First-principles data

1. the aqueous cleavage of the Ge-Si bond of Ge(OH)3-SiH3 (a cluster model of SiGe) by OH⁻ with N(CH3)4⁺, 3 further explicit waters, etchant at 1 mol/L, its parts already together, associative path: ωB97M-V/SMD//B3LYP-D4 (remark: this method missed its lab check) relative electronic energy of the pre-reactive complex (separated reactants set to zero) -69.2 kJ/mol, relative electronic energy of TS1 (Ge–O bond forming, separated reactants = 0) -47.7 kJ/mol, relative electronic energy of the first intermediate (adduct, separated reactants = 0) -76.3 kJ/mol, electronic energy of the second saddle point (Ge-Si breaking) relative to the separated-reactant asymptote 1.9 kJ/mol, electronic energy of the second intermediate (bond cleaved, new group on the central atom) relative to the separated reactants 2.2 kJ/mol, electronic energy of the third transition state (hydrogen transfer) with respect to the separated reactants 15.9 kJ/mol
2. adsorbate-free β-Ga2O3(010), C atom (in C2H5; bonded to 3 H and C) of reacted AlEt3 (split into C4H10Al (on Ga and O) and C2H5 (on Ga)), 0.73 nm⁻² coverage: r²SCAN ΔSCF on r²SCAN+rVV10 geometries (remark: its lab check passed, but had no case like this; the surface is metastable, as it has a lower form; other products may be lower) BE(C 1s) relative to E_vac of the surface prior to adsorption (single-line experimental calibration) 290.42 eV
3. gas-phase reaction InCl3 + HBr → InBrCl2 + HCl: transition-state theory with Eckart tunneling on ωB97M-V//ωB97X-D3(BJ) (remark: this method missed its lab check on rates; overstated, as the saddle lies below the reactants) log10 P_rxn (per collision, T = 100 °C, high-pressure limit) -1.9, log10 P_rxn (per collision, T = 200 °C, high-pressure limit) -2.3, log10 P_rxn (per collision, T = 300 °C, high-pressure limit) -2.5, log10 P_rxn (per collision, T = 400 °C, high-pressure limit) -2.7
4. Bi at the Σ7 (111) twist grain boundary in fcc Cu, one solute atom per 1.16 nm²: r2SCAN (remark: only its sign was checked against measurements) change in ideal work of separation per segregant atom, Rice-Wang thermodynamic model, segregant at its most favourable site on either fracture surface (negative if embrittling) -2.25 eV, change in the Griffith work of interfacial separation due to the solute (most stable site on either fracture surface) -0.31 J/m2